Simulation summary

We ran DFT-r2SCAN on MnFeGa2 in R-3m, No. 166 and found that its maximum atomic magnetic moment μ_max is 3.20 Bohr magnetons, its μ_0M_s is 0.00 T, its spin polarization ratio at the Fermi energy (absolute value) is 0.00 % and its E(lowest non-FM order) − E(FM) is -12 meV per magnetic atom.
When YW2O6 in C2/m, No. 12 is calculated with r²SCAN+U, the maximum atomic magnetic moment μ_max is 0.63 Bohr magnetons, the μ_0M_s is 0.00 T and the spin polarization ratio at the Fermi energy (absolute value) is 0.00 %.
When Co2Ni3In in Cm, No. 8 is calculated with DFT-r2SCAN (remark: the magnetic order is undecided), the maximum atomic magnetic moment μ_max is 2.13 Bohr magnetons, the μ_0M_s is 0.82 T, the spin polarization ratio at the Fermi energy (absolute value) is 40 % and the E(lowest non-FM order) − E(FM) is 0.0 meV per magnetic atom.
We ran r²SCAN+U+rVV10 on CrSnF7 in C2/c and found that its maximum atomic magnetic moment μ_max is 2.40 Bohr magnetons, its μ_0M_s is 0.00 T and its E(lowest non-FM order) − E(FM) is -14 meV per magnetic atom.
We ran DFT-r2SCAN on Co3Ni in Pmmn, No. 59 and found that its maximum atomic magnetic moment μ_max is 1.93 Bohr magnetons, its μ_0M_s is 1.65 T, its spin polarization ratio at the Fermi energy (absolute value) is 51 % and its E(lowest non-FM order) − E(FM) is 123 meV per magnetic atom.
We ran DFT-r2SCAN on VFe3Al4 in I4/mmm, No. 139 and found that its maximum atomic magnetic moment μ_max is 2.62 Bohr magnetons, its μ_0M_s is 0.00 T and its spin polarization ratio at the Fermi energy (absolute value) is 0.00 %.
When MnFe3PdB4 in P4_2mc, No. 105 is calculated with DFT-r2SCAN, the maximum atomic magnetic moment μ_max is 2.90 Bohr magnetons, the μ_0M_s is 0.00 T, the spin polarization ratio at the Fermi energy (absolute value) is 0.00 % and the E(lowest non-FM order) − E(FM) is -29 meV per magnetic atom.
When Cd3IrO6 in P21/c is calculated with DFT-r2SCAN, the maximum atomic magnetic moment μ_max is 1.08 Bohr magnetons, the μ_0M_s is 0.00 T and the E(lowest non-FM order) − E(FM) is -58 meV per magnetic atom.
When cubic double perovskite Ba2YMoO6 is calculated with DFT-r2SCAN, the maximum atomic magnetic moment μ_max is 0.52 Bohr magnetons, the μ_0M_s is 0.08 T and the E(lowest non-FM order) − E(FM) is 25 meV per magnetic atom.
We ran r²SCAN+U+rVV10 on BiCoMn2O6 in Pc, No. 7 and found that its maximum atomic magnetic moment μ_max is 3.38 Bohr magnetons, its μ_0M_s is 0.00 T and its E(lowest non-FM order) − E(FM) is -14 meV per magnetic atom.
We ran DFT-r2SCAN on Ba5C2F2 in Cm, No. 8 and found that its maximum atomic magnetic moment μ_max is 0.17 Bohr magnetons, its μ_0M_s is 0.02 T and its spin polarization ratio at the Fermi energy (absolute value) is 67 %.
We ran r²SCAN+U on La4Co3IO14 in P1, No. 1 and found that its maximum atomic magnetic moment μ_max is 2.93 Bohr magnetons, its μ_0M_s is 0.00 T and its E(lowest non-FM order) − E(FM) is -75 meV per magnetic atom.
When Mo2O5 in Cccm, No. 66 is calculated with r²SCAN+U, the maximum atomic magnetic moment μ_max is 1.49 Bohr magnetons, the μ_0M_s is 0.00 T and the E(lowest non-FM order) − E(FM) is -6 meV per magnetic atom.
We ran r²SCAN+rVV10 on BiNbO5 in P3_1, No. 144 (remark: the magnetic order is undecided) and found that its maximum atomic magnetic moment μ_max is 0.58 Bohr magnetons, its μ_0M_s is 0.04 T and its E(lowest non-FM order) − E(FM) is 0.0 meV per magnetic atom.
When Fe5Co2 in R-3m, No. 166 is calculated with DFT-r2SCAN, the maximum atomic magnetic moment μ_max is 3.00 Bohr magnetons, the μ_0M_s is 2.50 T, the spin polarization ratio at the Fermi energy (absolute value) is 6 % and the E(lowest non-FM order) − E(FM) is 200 meV per magnetic atom.
We ran r²SCAN+U+rVV10 on Y2CoSnO6 in P2_1/c, No. 14 and found that its maximum atomic magnetic moment μ_max is 2.53 Bohr magnetons and its E(lowest non-FM order) − E(FM) is -68 meV per magnetic atom.